- orthorhombic AuMo$_{2}$S$_{4}$Cl (space group Pmm2): r²SCAN+rVV10 bulk modulus K 40 GPa
- orthorhombic Tl$_{2}$Ag$_{2}$ZrTe$_{4}$ (space group C222): r²SCAN+rVV10 mass per unit volume 7.02 g/cm³, ΔE vs. competing phases 50 meV/atom, cohesive energy (E$_{coh}$) 3.48 eV/atom
- monoclinic AgCrP$_{2}$S$_{6}$ (space group P2/c): r²SCAN+rVV10 ΔH$_{f}$ -0.50 eV/atom
- CsMnF6 (space group Pa-3): r²SCAN+U (remark: the magnetic order is undecided) net magnetization 0.25 μ_B/atom
- trigonal K$_{6}$Ni$_{2}$Sn$_{5}$As$_{7}$ (space group P3m1): r²SCAN mass per unit volume 4.25 g/cm³, ΔE vs. competing phases 43 meV/atom, cohesive energy (E$_{coh}$) 2.99 eV/atom, DOS(E$_{F}$) 0.10 per eV per atom
- rhombohedral Mn$_{3}$Fe$_{2}$O$_{4}$F$_{4}$ (space group R3m): r²SCAN+U V/N 12.7 Å³ per atom
- NiSc4BN4 (space group P4/nmm): r²SCAN bulk modulus K 214 GPa
- tetragonal RbSnIBr$_{2}$ (space group P4/mbm): r²SCAN+rVV10 mass fraction released as I in the first step 14.8 %